When Ti2Cu3Ag3 (Pmm2, no. 25) (under biaxial strain of +1.2% in the (001) plane) is calculated with DFT (PBEsol), the theoretical band gap is 0.00 eV.
When Mg2HgCdSe4 (P3, no. 143) is calculated with HSE06 hybrid DFT, the energy relative to the P3m1 ordering is 0.410 meV/atom.
We ran mTASK on C26H26S2 (P-1, no. 2) (pressurized to 3 GPa) (remark: doubtful) and found that its CBM effective mass is 2.98 m₀.
When Al3PO7 (R3m) is calculated with HSE06 hybrid DFT, the theoretical minimum direct band gap is 7.529 eV and the hole conductivity effective mass (directional harmonic mean) is 2.663 m₀.